Relaxed structures from a DFT study of PtCl2(CO)2 adsorbed on Si-terminated PtSi(011) (axes b < a < c) precovered with 15.8 Si per nm²

They can include metastable forms and reference structures, such as a clean host or a free molecule. Learned potentials proposed many of the starting structures, and made any amorphous part.

A slab (C2Cl2O2Pt49Si73), relaxed in rev-vdW-DF2 with the first 48 atoms held:
128
Lattice="13.2958 0 0 -5.9615 11.8844 0 0 0 27.5" pbc="T T F"
Si 6.135 1.099 6
Si 12.101 1.52 6
Si 1.321 4.07 6
Si 7.286 4.491 6
Si -3.494 7.041 6
Si 2.472 7.462 6
Si 4.988 10.012 6
Si -2.342 10.433 6
Pt 3.877 0.831 6.859
Pt 8.06 2.352 6.859
Pt -0.938 3.802 6.859
Pt 3.245 5.323 6.859
Pt 7.544 6.773 6.859
Pt -1.569 8.294 6.859
Pt 2.729 9.744 6.859
Pt 6.912 11.265 6.859
Pt 10.164 0.376 7.21
Pt 1.167 1.826 7.21
Pt 5.35 3.347 7.21
Pt 9.648 4.797 7.21
Pt 0.535 6.318 7.21
Pt 4.834 7.768 7.21
Pt -4.279 9.289 7.21
Pt 0.019 10.739 7.21
Si 7.906 0.108 8.069
Si 10.422 2.658 8.069
Si 3.091 3.079 8.069
Si 5.607 5.629 8.069
Si -1.723 6.051 8.069
Si 0.793 8.601 8.069
Si 6.758 9.022 8.069
Si -4.021 11.572 8.069
Si 4.608 0.151 9.099
Si 7.124 2.701 9.099
Si -0.206 3.122 9.099
Si 2.31 5.672 9.099
Si 8.275 6.093 9.099
Si -2.505 8.643 9.099
Si 3.461 9.065 9.099
Si 5.977 11.615 9.099
Pt 0.567 0.984 9.958
Pt 4.866 2.433 9.958
Pt 9.049 3.955 9.958
Pt 0.051 5.405 9.958
Pt 4.234 6.926 9.958
Pt 8.533 8.376 9.958
Pt -0.58 9.897 9.958
Pt 3.719 11.347 9.958
Pt 2.105 3.414 10.245
Pt 6.953 0.45 10.289
Pt 11.161 1.959 10.298
Pt 6.343 4.927 10.303
Pt -2.675 6.369 10.312
Pt 1.51 7.897 10.32
Pt -3.296 10.887 10.252
Pt 5.818 9.369 10.362
Si 2.897 1.293 11.085
Si 8.908 1.683 11.125
Si 4.074 4.639 11.059
Si 6.566 7.214 11.138
Si 1.767 10.202 11.111
Si -1.9 4.241 11.158
Si -0.751 7.64 11.162
Si 7.731 10.631 11.213
Si -0.366 1.252 12.233
Si 0.752 4.707 12.228
Si 3.287 7.194 12.231
Si 9.233 7.565 12.174
Si -1.553 10.214 12.191
Si 4.421 10.55 12.221
Si 5.614 1.758 12.261
Si 8.091 4.23 12.261
Pt -3.933 9.866 12.876
Pt 10.66 0.91 13.018
Pt 1.566 2.584 12.981
Pt 0.434 11.477 13.043
Pt 10.078 5.488 13.144
Pt 0.956 6.943 13.11
Pt 3.558 0.459 13.237
Pt 5.23 8.458 13.183
Pt 3.2 4.941 13.277
Pt 7.293 6.364 13.284
Pt 2.474 9.352 13.288
Pt 8.067 1.978 13.364
Pt -1.127 3.466 13.371
Pt -1.81 8.045 13.364
Pt 6.821 10.957 13.607
Pt 5.983 3.764 13.681
Si 3.795 2.723 14.151
Si -0.958 5.841 14.226
Si 5.007 6.17 14.236
Si 7.662 8.675 14.173
Si 0.147 9.251 14.165
Si 2.725 11.638 14.223
Si 9.914 3.256 14.252
Si 1.31 0.482 14.424
Si 5.565 0.022 15.303
Si 11.218 0.211 15.445
Si -3.102 9.038 15.439
Si 1.005 2.666 15.485
Si 1.21 6.512 15.603
Si 4.57 8.459 15.649
Si -2.733 11.367 15.599
Si 11.96 2.422 15.748
Si 10.194 5.614 15.698
Si 6.086 2.476 15.833
Si 2.961 4.978 15.839
Si 6.663 5.084 15.824
Si 2.203 8.723 15.774
Si 8.215 6.944 15.899
Si 8.368 1.902 16.034
Si 6.346 10.005 15.973
Si 3.766 2.855 16.528
Si 0.252 9.852 16.504
Si 3.165 11.574 16.549
Si 4.779 6.333 16.681
Si 10.047 3.464 16.755
Si -0.837 5.891 16.773
Si -1.447 8.208 16.942
Si 8.205 8.974 17.11
Si 2.832 0.889 17.499
C 1.2 0.08 18.257
O 0.041 0.372 18.279
C -2.199 11.583 18.687
Pt -3.788 10.296 18.822
Cl -2.18 8.237 19.028
Cl 7.419 8.686 19.193
O -1.116 11.441 19.168

A slab (C2Cl2O2Pt49Si73), relaxed in rev-vdW-DF2 with the first 48 atoms held:
128
Lattice="13.2958 0 0 -5.9615 11.8844 0 0 0 27.5" pbc="T T F"
Si 6.135 1.099 6
Si 12.101 1.52 6
Si 1.321 4.07 6
Si 7.286 4.491 6
Si -3.494 7.041 6
Si 2.472 7.462 6
Si 4.988 10.012 6
Si -2.342 10.433 6
Pt 3.877 0.831 6.859
Pt 8.06 2.352 6.859
Pt -0.938 3.802 6.859
Pt 3.245 5.323 6.859
Pt 7.544 6.773 6.859
Pt -1.569 8.294 6.859
Pt 2.729 9.744 6.859
Pt 6.912 11.265 6.859
Pt 10.164 0.376 7.21
Pt 1.167 1.826 7.21
Pt 5.35 3.347 7.21
Pt 9.648 4.797 7.21
Pt 0.535 6.318 7.21
Pt 4.834 7.768 7.21
Pt -4.279 9.289 7.21
Pt 0.019 10.739 7.21
Si 7.906 0.108 8.069
Si 10.422 2.658 8.069
Si 3.091 3.079 8.069
Si 5.607 5.629 8.069
Si -1.723 6.051 8.069
Si 0.793 8.601 8.069
Si 6.758 9.022 8.069
Si -4.021 11.572 8.069
Si 4.608 0.151 9.099
Si 7.124 2.701 9.099
Si -0.206 3.122 9.099
Si 2.31 5.672 9.099
Si 8.275 6.093 9.099
Si -2.505 8.643 9.099
Si 3.461 9.065 9.099
Si 5.977 11.615 9.099
Pt 0.567 0.984 9.958
Pt 4.866 2.433 9.958
Pt 9.049 3.955 9.958
Pt 0.051 5.405 9.958
Pt 4.234 6.926 9.958
Pt 8.533 8.376 9.958
Pt -0.58 9.897 9.958
Pt 3.719 11.347 9.958
Pt 6.947 0.453 10.29
Pt 11.153 1.952 10.283
Pt 2.11 3.391 10.28
Pt 6.352 4.928 10.299
Pt -2.698 6.365 10.287
Pt 1.522 7.887 10.298
Pt -3.322 10.866 10.298
Pt 5.834 9.366 10.39
Si 2.902 1.28 11.113
Si 8.896 1.695 11.126
Si -1.918 4.244 11.12
Si 4.077 4.64 11.056
Si -0.745 7.625 11.06
Si 1.756 10.203 11.072
Si 6.58 7.21 11.162
Si 7.734 10.64 11.266
Si -0.36 1.264 12.232
Si 0.749 4.668 12.208
Si 3.33 7.182 12.224
Si 9.231 7.62 12.197
Si -1.566 10.254 12.181
Si 4.455 10.541 12.213
Si 5.614 1.831 12.283
Si 8.048 4.29 12.273
Pt 10.639 0.921 13.007
Pt -3.873 9.888 13.048
Pt 1.564 2.581 13.085
Pt 10.061 5.506 13.127
Pt 0.983 6.912 13.069
Pt 0.386 11.527 13.081
Pt -1.74 7.972 13.192
Pt 5.235 8.46 13.233
Pt 2.464 9.325 13.218
Pt 3.602 0.51 13.278
Pt -1.169 3.441 13.308
Pt 3.166 4.954 13.265
Pt 8.054 2.028 13.372
Pt 7.334 6.449 13.385
Pt 6.797 10.998 13.687
Pt 6.001 3.831 13.773
Si 0.163 9.236 14.04
Si 2.674 11.61 14.021
Si 3.829 2.784 14.212
Si 9.913 3.282 14.249
Si -0.945 5.787 14.158
Si 4.996 6.142 14.255
Si 7.608 8.752 14.26
Si 1.366 0.493 14.413
Si 5.629 0.103 15.366
Si 11.4 0.315 15.423
Si -3.289 9.511 15.489
Si 1.096 2.794 15.634
Si 1.162 6.534 15.585
Si 4.494 8.467 15.637
Si -1.251 2.558 15.712
Si 10.234 5.61 15.698
Si 2.138 8.73 15.715
Si 2.738 4.836 15.8
Si 8.118 6.623 15.809
Si -2.658 11.723 15.816
Si 6.069 2.496 15.903
Si -1.259 8.488 16.017
Si 8.376 2.089 16.06
Si 6.416 5.024 16.058
Si 6.222 10.048 16.14
Si 3.263 11.789 16.266
Si 3.767 2.807 16.638
Si 0.397 10.071 16.645
Si -0.939 6.242 16.744
Si 4.518 6.325 16.675
Si 10.142 3.517 16.805
Si 8.156 8.772 16.779
Si 2.079 1.266 17.283
C 3.152 10.938 18.067
O 4.174 10.746 18.672
Cl 6.885 0.955 18.863
Pt 1.307 10.5 18.872
Cl 2.019 8.234 18.999
C -0.377 10.088 19.849
O -1.321 9.809 20.423

A slab (C2Cl2O2Pt49Si73), relaxed in rev-vdW-DF2 with the first 48 atoms held:
128
Lattice="13.2958 0 0 -5.9615 11.8844 0 0 0 27.5" pbc="T T F"
Si 6.135 1.099 6
Si 12.101 1.52 6
Si 1.321 4.07 6
Si 7.286 4.491 6
Si -3.494 7.041 6
Si 2.472 7.462 6
Si 4.988 10.012 6
Si -2.342 10.433 6
Pt 3.877 0.831 6.859
Pt 8.06 2.352 6.859
Pt -0.938 3.802 6.859
Pt 3.245 5.323 6.859
Pt 7.544 6.773 6.859
Pt -1.569 8.294 6.859
Pt 2.729 9.744 6.859
Pt 6.912 11.265 6.859
Pt 10.164 0.376 7.21
Pt 1.167 1.826 7.21
Pt 5.35 3.347 7.21
Pt 9.648 4.797 7.21
Pt 0.535 6.318 7.21
Pt 4.834 7.768 7.21
Pt -4.279 9.289 7.21
Pt 0.019 10.739 7.21
Si 7.906 0.108 8.069
Si 10.422 2.658 8.069
Si 3.091 3.079 8.069
Si 5.607 5.629 8.069
Si -1.723 6.051 8.069
Si 0.793 8.601 8.069
Si 6.758 9.022 8.069
Si -4.021 11.572 8.069
Si 4.608 0.151 9.099
Si 7.124 2.701 9.099
Si -0.206 3.122 9.099
Si 2.31 5.672 9.099
Si 8.275 6.093 9.099
Si -2.505 8.643 9.099
Si 3.461 9.065 9.099
Si 5.977 11.615 9.099
Pt 0.567 0.984 9.958
Pt 4.866 2.433 9.958
Pt 9.049 3.955 9.958
Pt 0.051 5.405 9.958
Pt 4.234 6.926 9.958
Pt 8.533 8.376 9.958
Pt -0.58 9.897 9.958
Pt 3.719 11.347 9.958
Pt 6.946 0.458 10.329
Pt 11.14 1.96 10.283
Pt 2.109 3.391 10.276
Pt 6.364 4.928 10.32
Pt -2.704 6.372 10.282
Pt 1.539 7.893 10.322
Pt 5.819 9.354 10.349
Pt -3.306 10.867 10.299
Si 4.088 4.632 11.029
Si -0.724 7.609 10.997
Si 2.913 1.276 11.122
Si -1.928 4.251 11.121
Si 1.748 10.21 11.085
Si 8.884 1.702 11.171
Si 6.574 7.213 11.169
Si 7.743 10.622 11.197
Si -0.377 1.309 12.198
Si 0.754 4.711 12.228
Si 3.307 7.196 12.213
Si 9.168 7.638 12.232
Si -1.543 10.207 12.209
Si 4.443 10.58 12.201
Si 5.634 1.748 12.281
Si 8.046 4.253 12.286
Pt 10.623 0.957 12.992
Pt -1.785 7.888 13.048
Pt 1.55 2.581 13.056
Pt 10.018 5.487 13.128
Pt -3.864 9.912 13.075
Pt 3.167 4.931 13.221
Pt 1.041 6.944 13.188
Pt 5.228 8.479 13.168
Pt 2.479 9.377 13.2
Pt 0.421 11.447 13.155
Pt 3.624 0.481 13.279
Pt -1.168 3.47 13.304
Pt 7.297 6.446 13.42
Pt 8.058 1.988 13.476
Pt 6.787 11.037 13.49
Pt 5.97 3.807 13.683
Si 0.135 9.084 14.053
Si 3.801 2.762 14.184
Si -0.959 5.816 14.165
Si 4.948 6.181 14.201
Si 7.535 8.813 14.221
Si 2.725 11.594 14.161
Si 9.918 3.292 14.268
Si 1.338 0.473 14.354
Si 11.425 0.249 15.342
Si 5.556 0.167 15.353
Si 4.348 8.552 15.478
Si -3.335 9.554 15.522
Si 1.053 2.867 15.564
Si 12.018 2.508 15.706
Si 2.688 4.895 15.734
Si 10.235 5.641 15.716
Si 1.145 6.668 15.691
Si 8.122 6.652 15.841
Si -2.737 11.771 15.839
Si 6.042 2.534 15.869
Si 6.396 5.071 15.941
Si 8.357 2.062 16.093
Si -1.209 8.658 16.058
Si 3.296 11.777 16.43
Si 2.154 8.74 16.47
Si 3.726 2.875 16.602
Si 4.489 6.399 16.586
Si 7.97 8.849 16.623
Si 5.842 10.081 16.568
Si -0.991 6.377 16.738
Si 10.134 3.525 16.775
Si 0.319 10.302 16.816
Si 2.014 1.365 17.25
C 2.885 8.997 18.281
Pt 4.21 10.629 18.346
Cl 0.264 11.056 18.781
C 11.035 0.396 19.075
O 2.588 8.49 19.32
Cl 5.749 9.227 19.597
O 11.449 1.23 19.738

A slab (C2Cl2O2Pt49Si73), relaxed in rev-vdW-DF2 with the first 48 atoms held:
128
Lattice="13.2958 0 0 -5.9615 11.8844 0 0 0 27.5" pbc="T T F"
Si 6.135 1.099 6
Si 12.101 1.52 6
Si 1.321 4.07 6
Si 7.286 4.491 6
Si -3.494 7.041 6
Si 2.472 7.462 6
Si 4.988 10.012 6
Si -2.342 10.433 6
Pt 3.877 0.831 6.859
Pt 8.06 2.352 6.859
Pt -0.938 3.802 6.859
Pt 3.245 5.323 6.859
Pt 7.544 6.773 6.859
Pt -1.569 8.294 6.859
Pt 2.729 9.744 6.859
Pt 6.912 11.265 6.859
Pt 10.164 0.376 7.21
Pt 1.167 1.826 7.21
Pt 5.35 3.347 7.21
Pt 9.648 4.797 7.21
Pt 0.535 6.318 7.21
Pt 4.834 7.768 7.21
Pt -4.279 9.289 7.21
Pt 0.019 10.739 7.21
Si 7.906 0.108 8.069
Si 10.422 2.658 8.069
Si 3.091 3.079 8.069
Si 5.607 5.629 8.069
Si -1.723 6.051 8.069
Si 0.793 8.601 8.069
Si 6.758 9.022 8.069
Si -4.021 11.572 8.069
Si 4.608 0.151 9.099
Si 7.124 2.701 9.099
Si -0.206 3.122 9.099
Si 2.31 5.672 9.099
Si 8.275 6.093 9.099
Si -2.505 8.643 9.099
Si 3.461 9.065 9.099
Si 5.977 11.615 9.099
Pt 0.567 0.984 9.958
Pt 4.866 2.433 9.958
Pt 9.049 3.955 9.958
Pt 0.051 5.405 9.958
Pt 4.234 6.926 9.958
Pt 8.533 8.376 9.958
Pt -0.58 9.897 9.958
Pt 3.719 11.347 9.958
Pt 6.946 0.431 10.273
Pt 11.15 1.945 10.32
Pt 2.128 3.403 10.309
Pt 6.358 4.938 10.27
Pt -2.698 6.367 10.287
Pt 1.528 7.911 10.339
Pt 5.814 9.359 10.313
Pt -3.305 10.876 10.304
Si 8.886 1.692 11.102
Si -1.922 4.253 11.121
Si 4.099 4.65 11.101
Si 6.592 7.218 11.15
Si -0.74 7.627 11.094
Si 2.874 1.287 11.17
Si 1.796 10.19 11.181
Si 7.736 10.626 11.162
Si -0.393 1.316 12.237
Si 5.533 1.728 12.205
Si 0.723 4.681 12.237
Si 3.28 7.187 12.217
Si 9.271 7.64 12.219
Si -1.579 10.219 12.173
Si 4.432 10.591 12.222
Si 8.08 4.284 12.262
Pt 5.785 4.008 13.012
Pt 0.391 11.42 12.98
Pt 10.59 0.982 13.148
Pt 1.55 2.575 13.142
Pt 0.997 6.936 13.138
Pt 5.245 8.408 13.051
Pt -3.835 9.935 13.064
Pt 10.031 5.519 13.188
Pt 7.843 1.981 13.292
Pt -1.223 3.482 13.329
Pt 3.075 4.976 13.287
Pt -1.704 7.981 13.274
Pt 3.635 0.536 13.351
Pt 7.349 6.492 13.42
Pt 2.565 9.357 13.44
Pt 6.732 10.958 13.402
Si 3.935 2.844 14.202
Si 9.737 3.196 14.163
Si -0.995 5.789 14.231
Si 5.078 6.093 14.186
Si 7.584 8.81 14.191
Si 0.175 9.281 14.16
Si 2.685 11.674 14.216
Si 1.294 0.411 14.331
Si -0.481 11.84 15.302
Si 4.241 8.664 15.393
Si 11.13 0.581 15.566
Si 7.026 1.752 15.578
Si -3.53 9.668 15.577
Si -1.19 2.736 15.705
Si 1.132 2.695 15.709
Si 10.072 5.791 15.707
Si 1.031 6.535 15.658
Si 2.6 4.819 15.769
Si 7.906 6.751 15.836
Si -1.639 8.33 15.829
Si 5.984 10.234 15.768
Si 1.911 8.723 15.936
Si -2.807 11.844 15.892
Si 4.342 6.494 16.397
Si 8.924 0.594 16.544
Si 10.031 3.58 16.49
Si 3.875 2.979 16.618
Si -0.021 9.912 16.603
Si 7.826 8.988 16.727
Si -1.077 6.23 16.794
Si 6.17 3.376 17.021
Si 6.38 5.709 17.239
Si 2.281 1.497 17.461
Cl 2.833 11.038 18.102
Pt 9.283 2.43 18.371
C 7.255 2.737 18.478
C 11.048 1.957 19.052
Cl 6.848 6.107 19.244
O 12.092 1.731 19.468
O 7.06 2.23 19.561

A slab (C2Cl2O2Pt49Si73), relaxed in rev-vdW-DF2 with the first 48 atoms held:
128
Lattice="13.2958 0 0 -5.9615 11.8844 0 0 0 27.5" pbc="T T F"
Si 6.135 1.099 6
Si 12.101 1.52 6
Si 1.321 4.07 6
Si 7.286 4.491 6
Si -3.494 7.041 6
Si 2.472 7.462 6
Si 4.988 10.012 6
Si -2.342 10.433 6
Pt 3.877 0.831 6.859
Pt 8.06 2.352 6.859
Pt -0.938 3.802 6.859
Pt 3.245 5.323 6.859
Pt 7.544 6.773 6.859
Pt -1.569 8.294 6.859
Pt 2.729 9.744 6.859
Pt 6.912 11.265 6.859
Pt 10.164 0.376 7.21
Pt 1.167 1.826 7.21
Pt 5.35 3.347 7.21
Pt 9.648 4.797 7.21
Pt 0.535 6.318 7.21
Pt 4.834 7.768 7.21
Pt -4.279 9.289 7.21
Pt 0.019 10.739 7.21
Si 7.906 0.108 8.069
Si 10.422 2.658 8.069
Si 3.091 3.079 8.069
Si 5.607 5.629 8.069
Si -1.723 6.051 8.069
Si 0.793 8.601 8.069
Si 6.758 9.022 8.069
Si -4.021 11.572 8.069
Si 4.608 0.151 9.099
Si 7.124 2.701 9.099
Si -0.206 3.122 9.099
Si 2.31 5.672 9.099
Si 8.275 6.093 9.099
Si -2.505 8.643 9.099
Si 3.461 9.065 9.099
Si 5.977 11.615 9.099
Pt 0.567 0.984 9.958
Pt 4.866 2.433 9.958
Pt 9.049 3.955 9.958
Pt 0.051 5.405 9.958
Pt 4.234 6.926 9.958
Pt 8.533 8.376 9.958
Pt -0.58 9.897 9.958
Pt 3.719 11.347 9.958
Pt 6.932 0.459 10.273
Pt 11.143 1.955 10.344
Pt 2.123 3.411 10.311
Pt 6.356 4.93 10.266
Pt -2.688 6.36 10.302
Pt 1.515 7.879 10.29
Pt 5.807 9.338 10.306
Pt -3.287 10.867 10.304
Si 1.75 10.196 11.043
Si 2.888 1.29 11.149
Si 8.878 1.699 11.136
Si 4.103 4.638 11.112
Si 6.584 7.209 11.145
Si -0.731 7.612 11.101
Si 7.745 10.61 11.09
Si -1.905 4.249 11.158
Si -0.384 1.318 12.245
Si 5.531 1.744 12.227
Si 3.319 7.159 12.227
Si 9.278 7.63 12.217
Si -1.553 10.193 12.197
Si 4.457 10.622 12.184
Si 8.085 4.267 12.282
Si 0.736 4.684 12.272
Pt 5.789 4.014 13.026
Pt 0.348 11.446 13.001
Pt 5.236 8.421 13.116
Pt 2.553 9.353 13.113
Pt -3.808 9.942 13.092
Pt 10.625 0.984 13.232
Pt 1.559 2.588 13.171
Pt 10.051 5.493 13.187
Pt 1.028 6.956 13.163
Pt 3.615 0.546 13.338
Pt 3.087 4.973 13.31
Pt -1.718 7.958 13.27
Pt 6.727 10.901 13.279
Pt 7.848 1.975 13.366
Pt -1.209 3.468 13.393
Pt 7.355 6.483 13.398
Si 2.672 11.634 14.011
Si 0.298 9.179 14.108
Si 1.291 0.274 14.18
Si 3.917 2.84 14.205
Si 9.74 3.194 14.212
Si 5.084 6.124 14.192
Si 7.61 8.794 14.166
Si -0.958 5.784 14.258
Si -0.338 11.793 15.403
Si 4.329 8.775 15.467
Si -3.425 9.748 15.59
Si 11.041 0.57 15.693
Si 7.204 1.669 15.748
Si 1.05 2.076 15.682
Si 10.075 5.768 15.696
Si 0.98 6.641 15.713
Si 6.119 10.291 15.721
Si -1.206 2.692 15.766
Si 2.741 5.058 15.814
Si 7.955 6.762 15.81
Si -1.579 8.313 15.807
Si 3.327 0.039 15.898
Si 2.499 10.173 15.982
Si 4.404 6.632 16.418
Si 0.237 9.747 16.486
Si 3.853 3.082 16.578
Si 10.013 3.587 16.558
Si 7.924 9.015 16.683
Si -1.134 6.235 16.82
Si 8.961 0.379 16.878
Si 6.182 3.382 17.038
Si 6.415 5.754 17.22
Si 2.426 1.498 17.532
C 7.255 3.091 18.611
Pt 9.295 3.244 18.72
Cl 9.143 0.215 18.999
Cl 6.857 6.253 19.208
C 11.059 3.432 19.48
O 7.083 2.871 19.789
O -1.17 3.556 19.88
